DFT results

crystal	space group	case	theory	remark	result
anatase TiO2 supercell of 16 formula units with 1 Zn and 1 W substituting for Ti	-	lowest-energy ordering located, σ = 0, SG Pmm2, ideal anatase setting with a ≤ b, monodomain, 0 K, fixed strain	DFT-PBEsol	the same calculation in r2SCAN+rVV10 missed its lab check	mean static relative permittivity 54.7; εs along a 85.0; static dielectric tensor component εbb 52.6; c-axis static κ 26.3
amorphous indium zinc oxide with an atomic In:Zn ratio of 1:5	-	Zn atom (bonded to 4 O; 3.41 Å from the defect) at an O vacancy with one H 2.6 Å away (charge +1; as H on metal; the missing O was bonded to 1 In and 3 Zn; the metals nearest to the vacant site are Zn at 2.4 Å, Zn at 2.6 Å, Zn at 2.7 Å, In at 2.9 Å and Zn at 3.1 Å)	HSE06 on r2SCAN geometries	such values missed their lab check; a learned potential made the glass; includes a lasting rearrangement of the glass; the sign means little, as η is near 1	QCC C_Q for Zn-67 -16.9 MHz
an Al vacancy near the interface of Si3N4 on the polar faces of Al0.25Ga0.75N	-	1.4 Å into the Al0.25Ga0.75N from interface 2, the N face, (000-1), of Al0.25Ga0.75N against Si3N4, at a site bonded to 4 N	DFT-HSE06	one site in one model; a metastable level; includes a wider rearrangement of the stack; a broken-symmetry spin state; this method missed its lab check	(+1/0) charge transition level above the VBM of Al0.25Ga0.75N 2.09 eV; Ec − E(+1/0), Al0.25Ga0.75N 1.63 eV; (+1/0) charge transition level above the a-Si3N4 VBM 1.62 eV; E_CBM(a-Si3N4) − ε(+1/0) 2.83 eV; (0/-1) charge transition level above the VBM of Al0.25Ga0.75N 1.87 eV; Ec − E(0/-1), Al0.25Ga0.75N 1.85 eV
diamond cubic Si	Fd-3m	Bi on Si's site next to Se on Si's site, charge 0, spin 1/2, about C3v symmetry, nucleus: Se with 3 Si at 2.42 to 2.44 Å and 1 Bi at 3.16 Å, part of the defect, 2.42 Å from the atom with the most spin	PBEsol on HSE06 geometries	probably depends on the cell's size; the isotropic part lacks core polarization; in a test radical the isotropic part was over 25% off the all-electron value	isotropic ⁷⁷Se hyperfine coupling constant 578 MHz; anisotropic ⁷⁷Se hyperfine coupling constant b (A∥ = a + 2b) 13.5 MHz
the reaction CHC(O)CHC(O)O* → CC(O)CHC(O)O* + H* on Pt(111)	-	-	optB88-vdW//rev-vdW-DF2	the same calculation in rev-vdW-DF2 missed its lab check	reaction barrier measured from the adsorbed reactant 1.01 eV
reaction MoCp2Cl2* → MoCp2Cl* + Cl* on Mo(110) precovered with 11.4 H per nm²	-	surface cell area 1.75 nm²	optB88-vdW//rev-vdW-DF2	the same calculation in rev-vdW-DF2 missed its lab check on clean surfaces' barriers; an adsorbed state may be short-lived	reaction barrier measured from the adsorbed reactant 0.02 eV
rutile TiO2	P4_2/mnm, no. 136	Co_{Ti} center, μ_tot(q = -1) = 4 μB, μ_tot(q = -2) = 3 μB	DFT-r2SCAN	the spin is unsure; a lower electronic state was found; depends on the cell's size	mass-weighted atomic displacement between the relaxed -1 and -2 charge states 1.01 amu^½ Å; largest shift in atomic position between the relaxed -1 and -2 charge states 0.06 angstrom
layer of F adatoms on Cu(100)	-	10.2 F atoms per nm²	r2SCAN+rVV10 on rescaled rev-vdW-DF2 geometries	the same calculation in rev-vdW-DF2 missed its lab check on pure metals	layer adsorption energy per F atom, referenced to HF(g) minus ½ H2(g), exothermic negative -0.47 eV
SiHI2 adsorbed on Si-terminated NbSi2(10-12) precovered with 13.7 Si per nm²	-	1.53 nm² cell	RPBE//rev-vdW-DF2	the same calculation in rev-vdW-DF2 missed its lab check on clean surfaces; the layer has a lower arrangement that the search missed	formation energy E_f with respect to gaseous HI, SiH4 and H2 -1.41 eV
RhSi	Pnma, no. 62	vacancy-assisted zirconium migration, substitutional on the Rh site, paired with a Rh vacancy, b < a < c setting	RPBE on r2SCAN geometries	the same calculation in r2SCAN missed its lab check; may not be converged with the cell's size; an upper bound	diffusion activation energy at constant vacancy concentration 2.08 eV
amorphous 1:1:2 indium-gallium-zinc oxide	-	O atom (neighbours Ga at 1.87 Å (which has 4 O), Zn at 2.06 Å (5 O), In at 2.08 Å (5 O), Zn at 2.31 Å (5 O)), defect-free, melt-quenched sample 8, broadened by 1 eV, energy scale aligned to the experimental peak of ZnO	r2SCAN with half a core hole	such values missed their lab check; a learned potential made the glass	rising-edge energy at 0.25 Mb in the O K-edge absorption spectrum 531.60 eV; normalized first moment of the O K-edge XAS spectrum over 528–548 eV 538.68 eV; E_peak (O K-edge XAS, peak 1 of 4) 533.2 eV; hν at the 2nd of 4 O K-edge absorption maxima 537.8 eV; hν at O K-edge XAS peak 3 of 4 541.2 eV; O K-edge XANES peak energy (peak 4 of 4) 545.4 eV
the reaction HCHO* → HCO* + H* on Ru(0001) precovered with 2.5 acac per nm²	-	1.59 nm² cell, acac: acetylacetonate	harmonic transition-state theory on RPBE//rev-vdW-DF2	an adsorbed state may be short-lived	log10 of the reverse rate constant in s⁻¹ at 300 °C, per site at unit coverages 3.4
reaction Co(acac)3* → Co(acac)2* + acac* on Si-terminated CoSi2(111) precovered with 4.0 Si per nm²	-	1.49 nm² cell, acac: acetylacetonate	RPBE//rev-vdW-DF2	the surface itself rearranges; DFT didn't follow the whole path	reverse reaction barrier with respect to separately adsorbed products 0.85 eV
gas-phase reaction Hf(MeCp)2(CH3)2 + SiH(NH2)3 → HfH(MeCp)(CH3)2 + Si(NH2)3(cyclo[C(CH3)CHCHCHCH])	-	second reactant: a molecular model of a hydride on nitride; surface modeled: silicon nitride	PW6B95-D3(BJ)//ωB97X-D3(BJ)	not checked against measurements	ΔrH(298 K) 205.8 kJ/mol
gas-phase silylation Co(Me-amd)2 + SiH4 → Co(Me-amd)(SiH3) + HMe-amd	-	HMe-amd: N,N'-dimethylacetamidine, Me-amd: N,N'-dimethylacetamidinate	ωB97M-V//ωB97X-D3(BJ)	not checked against measurements; the saddle lies below the separated products	298 K activation enthalpy along the spin-quartet route from the free reactants 91.5 kJ/mol
TaIr	Pmma, no. 51	-	DFT-PBEsol	not checked against measurements; the lattice has imaginary phonons at 295 K in one or more functionals	areal ballistic conductance for transport normal to the (111) plane 0.977 ×10¹⁵ S/m²; direction-averaged specific Sharvin conductance 0.869 ×10¹⁵ S/m²